DFT results

| Crystal | Space group | Theory | Result |
|---|---|---|---|
| hexagonal La3NiSn intermetallic | P6_3/mmc, No. 194 | DFT-r2SCAN | absorptive part of the interband relative permittivity at 3 eV 16; absorptive part of the interband relative permittivity at 5 eV 6.4 |
| PtZn5 | C2/m | DFT-r2SCAN | absorptive part of the interband relative permittivity at 3 eV 11; absorptive part of the interband relative permittivity at 5 eV 8.2 |
| hexagonal Mg4Pd2GeSi | P-6m2, No. 187 | DFT-r2SCAN | absorptive part of the interband relative permittivity at 3 eV 13; absorptive part of the interband relative permittivity at 5 eV 6.0 |
| hexagonal Pt2PTe2 | P6_3/mmc, No. 194 | r2SCAN+rVV10 | absorptive part of the interband relative permittivity at 3 eV 11; absorptive part of the interband relative permittivity at 5 eV 6.2 |
| tetragonal magnesium cobalt ruthenium phosphide (MgCoRuP2) | I-4m2, No. 119 | DFT-r2SCAN | absorptive part of the interband relative permittivity at 0.5 eV 12; absorptive part of the interband relative permittivity at 0.75 eV 22; absorptive part of the interband relative permittivity at 1 eV 32; absorptive part of the interband relative permittivity at 1.25 eV 23; absorptive part of the interband relative permittivity at 1.5 eV 15; absorptive part of the interband relative permittivity at 2 eV 29 |
| trigonal silver manganese chloride (AgMn2Cl6) | P-31m, No. 162 | r2SCAN+U | absorptive part of the interband relative permittivity at 0.5 eV 18; absorptive part of the interband relative permittivity at 0.75 eV 2.9; absorptive part of the interband relative permittivity at 1 eV 1.0; absorptive part of the interband relative permittivity at 1.25 eV 2.3; absorptive part of the interband relative permittivity at 1.5 eV 1.2; absorptive part of the interband relative permittivity at 2 eV 0.69 |
| Tl3Ca2CeSe6 | C2/m | r2SCAN+rVV10 | absorptive part of the interband relative permittivity at 3 eV 2.3; absorptive part of the interband relative permittivity at 5 eV 14 |
| orthorhombic ordered ZrGa1.5Al1.5 | Pmmm, No. 47 | DFT-r2SCAN | absorptive part of the interband relative permittivity at 0.5 eV 78; absorptive part of the interband relative permittivity at 0.75 eV 43; absorptive part of the interband relative permittivity at 1 eV 30; absorptive part of the interband relative permittivity at 1.25 eV 22; absorptive part of the interband relative permittivity at 1.5 eV 17; absorptive part of the interband relative permittivity at 2 eV 14 |
| cubic zirconium boride (ZrB12) | Fm-3m, No. 225 | DFT-r2SCAN | absorptive part of the interband relative permittivity at 0.5 eV 13; absorptive part of the interband relative permittivity at 0.75 eV 8.0; absorptive part of the interband relative permittivity at 1 eV 7.4; absorptive part of the interband relative permittivity at 1.25 eV 9.2; absorptive part of the interband relative permittivity at 1.5 eV 4.5; absorptive part of the interband relative permittivity at 2 eV 2.8 |
| hexagonal SrYZn4 intermetallic | P6/mmm, No. 191 | DFT-r2SCAN | absorptive part of the interband relative permittivity at 0.5 eV 27; absorptive part of the interband relative permittivity at 0.75 eV 31; absorptive part of the interband relative permittivity at 1 eV 27; absorptive part of the interband relative permittivity at 1.25 eV 20; absorptive part of the interband relative permittivity at 1.5 eV 23; absorptive part of the interband relative permittivity at 2 eV 12 |
| orthorhombic La3Ir2Pd2Sn4 intermetallic | Immm, No. 71 | DFT-r2SCAN | absorptive part of the interband relative permittivity at 0.5 eV 39; absorptive part of the interband relative permittivity at 0.75 eV 44; absorptive part of the interband relative permittivity at 1 eV 29; absorptive part of the interband relative permittivity at 1.25 eV 18; absorptive part of the interband relative permittivity at 1.5 eV 17; absorptive part of the interband relative permittivity at 2 eV 15 |
| orthorhombic europium gold germanide (EuAuGe) | Imm2, No. 44 | DFT-r2SCAN | absorptive part of the interband relative permittivity at 0.5 eV 41; absorptive part of the interband relative permittivity at 0.75 eV 26; absorptive part of the interband relative permittivity at 1 eV 22; absorptive part of the interband relative permittivity at 1.25 eV 19; absorptive part of the interband relative permittivity at 1.5 eV 15; absorptive part of the interband relative permittivity at 2 eV 17 |
| tetragonal Co2Pd intermetallic | I4/mmm, No. 139 | DFT-r2SCAN | absorptive part of the interband relative permittivity at 3 eV 14; absorptive part of the interband relative permittivity at 5 eV 4.9 |
| orthorhombic Pd6AgZn2 intermetallic | Fmmm, No. 69 | DFT-r2SCAN | absorptive part of the interband relative permittivity at 3 eV 9.3; absorptive part of the interband relative permittivity at 5 eV 5.5 |
| Pt7SnSi2 | I4/mmm | DFT-r2SCAN | absorptive part of the interband relative permittivity at 3 eV 15; absorptive part of the interband relative permittivity at 5 eV 7.7 |
| tetragonal Zn3Ga intermetallic | I4/mmm, No. 139 | DFT-r2SCAN | absorptive part of the interband relative permittivity at 3 eV 9.8; absorptive part of the interband relative permittivity at 5 eV 1.5 |
| Y2Ni2Al | C2/c | DFT-r2SCAN | absorptive part of the interband relative permittivity at 0.5 eV 77; absorptive part of the interband relative permittivity at 0.75 eV 57; absorptive part of the interband relative permittivity at 1 eV 42; absorptive part of the interband relative permittivity at 1.25 eV 31; absorptive part of the interband relative permittivity at 1.5 eV 25; absorptive part of the interband relative permittivity at 2 eV 17 |
| FePt3 | Cmmm | DFT-r2SCAN | absorptive part of the interband relative permittivity at 3 eV 14; absorptive part of the interband relative permittivity at 5 eV 6.0 |
| tetragonal ordered Ni3Ga0.5Al0.5 | P4/mmm, No. 123 | DFT-r2SCAN | absorptive part of the interband relative permittivity at 3 eV 9.4; absorptive part of the interband relative permittivity at 5 eV 7.5 |
| orthorhombic lanthanum rhodium silicide (LaRhSi2) | Cmcm, No. 63 | DFT-r2SCAN | absorptive part of the interband relative permittivity at 3 eV 10; absorptive part of the interband relative permittivity at 5 eV 8.8 |
| rhombohedral ordered Ag3Ga0.5Al0.5 | R-3, No. 148 | DFT-r2SCAN | absorptive part of the interband relative permittivity at 3 eV 6.9; absorptive part of the interband relative permittivity at 5 eV 4.0 |
| hexagonal Ta4Rh3 intermetallic | P6/mmm, No. 191 | DFT-r2SCAN | absorptive part of the interband relative permittivity at 3 eV 23; absorptive part of the interband relative permittivity at 5 eV 11 |
| CaCu9Cd2 | P4/mbm | DFT-r2SCAN | absorptive part of the interband relative permittivity at 0.5 eV 113; absorptive part of the interband relative permittivity at 0.75 eV 70; absorptive part of the interband relative permittivity at 1 eV 38; absorptive part of the interband relative permittivity at 1.25 eV 23; absorptive part of the interband relative permittivity at 1.5 eV 14; absorptive part of the interband relative permittivity at 2 eV 8.1 |
| orthorhombic ScRuIrIn intermetallic | Pmmm, No. 47 | DFT-r2SCAN | absorptive part of the interband relative permittivity at 0.5 eV 35; absorptive part of the interband relative permittivity at 0.75 eV 20; absorptive part of the interband relative permittivity at 1 eV 14; absorptive part of the interband relative permittivity at 1.25 eV 13; absorptive part of the interband relative permittivity at 1.5 eV 13; absorptive part of the interband relative permittivity at 2 eV 18 |
| BaMg4Au | Pmma | DFT-r2SCAN | absorptive part of the interband relative permittivity at 3 eV 6.8; absorptive part of the interband relative permittivity at 5 eV 2.0 |
| tetragonal Th3Ni2B2C3 | I4/mmm, No. 139 | DFT-r2SCAN | absorptive part of the interband relative permittivity at 0.5 eV 43; absorptive part of the interband relative permittivity at 0.75 eV 16; absorptive part of the interband relative permittivity at 1 eV 9.6; absorptive part of the interband relative permittivity at 1.25 eV 9.7; absorptive part of the interband relative permittivity at 1.5 eV 12; absorptive part of the interband relative permittivity at 2 eV 15 |
| tetragonal Sc5PtCu2 intermetallic | I4/mcm, No. 140 | DFT-r2SCAN | absorptive part of the interband relative permittivity at 3 eV 8.3; absorptive part of the interband relative permittivity at 5 eV 7.3 |
| YIrZn | Pnma | DFT-r2SCAN | absorptive part of the interband relative permittivity at 0.5 eV 45; absorptive part of the interband relative permittivity at 0.75 eV 30; absorptive part of the interband relative permittivity at 1 eV 33; absorptive part of the interband relative permittivity at 1.25 eV 35; absorptive part of the interband relative permittivity at 1.5 eV 27; absorptive part of the interband relative permittivity at 2 eV 25 |
| tetragonal barium magnesium platinum germanide (BaMg2PtGe) | I4mm, No. 107 | DFT-r2SCAN | absorptive part of the interband relative permittivity at 0.5 eV 16; absorptive part of the interband relative permittivity at 0.75 eV 17; absorptive part of the interband relative permittivity at 1 eV 18; absorptive part of the interband relative permittivity at 1.25 eV 16; absorptive part of the interband relative permittivity at 1.5 eV 19; absorptive part of the interband relative permittivity at 2 eV 18 |
| SrRh3P3 | C2/m | DFT-r2SCAN | absorptive part of the interband relative permittivity at 0.5 eV 45; absorptive part of the interband relative permittivity at 0.75 eV 34; absorptive part of the interband relative permittivity at 1 eV 26; absorptive part of the interband relative permittivity at 1.25 eV 24; absorptive part of the interband relative permittivity at 1.5 eV 22; absorptive part of the interband relative permittivity at 2 eV 17 |
| monoclinic HfCuZn11 intermetallic | C2/m, No. 12 | DFT-r2SCAN | absorptive part of the interband relative permittivity at 3 eV 24; absorptive part of the interband relative permittivity at 5 eV 5.8 |
| monoclinic La2Pt2Zn3 intermetallic | C2/m, No. 12 | DFT-r2SCAN | absorptive part of the interband relative permittivity at 3 eV 9.7; absorptive part of the interband relative permittivity at 5 eV 6.9 |